First-principles data

Task: estimate the DFT-HSE06 result for a neutral Ga-on-Fe antisite (site 2 of 2) in MnFe6Ga (space group P-6m2) (24-atom cell).
Answer: mean density of states in a window of roughly ±0.4 eV centred on E_F 0.361 states/eV per atom, spin polarisation of the electronic states near the Fermi level -44.54 %, net μ_spin per cell 61.25 μB and largest atomic spin magnetic moment 4.011 μB

Q: What does DFT-HSE06 give for a slab cut parallel to the (100) plane of TiNb2Ga2 (thickness ≈ 14 Å, indices referred to the ordered cell, Ge substituted for the outermost Ga)?
A: The mean density of states in a window of roughly ±0.2 eV centred on E_F is 0.427 states/eV per atom, the spin polarisation of the electronic states near the Fermi level is -1.14 % and the largest atomic spin magnetic moment is 0.785 μB.